Crystal  Theory  Result
InPS4(100) (I-4) deposited on silica(10-10) (P3221)  r2SCAN+rVV10  shortest distance across the interface 1.56 Å
lutetium phosphate (100) (I41/amd) deposited on silicon(111) (Fd-3m)  r2SCAN+rVV10  shortest distance across the interface 1.89 Å
platinum(111) (Fm-3m) deposited on Ca3BN3(110) (P4/mmm)  r2SCAN+rVV10  shortest distance across the interface 2.12 Å; interface dipole potential 3.08 eV
titanium nitride (100) (Fm-3m) deposited on Bi2Te2S(0001) (R-3m)  r2SCAN+rVV10  shortest distance across the interface 3.11 Å; interface dipole potential -1.17 eV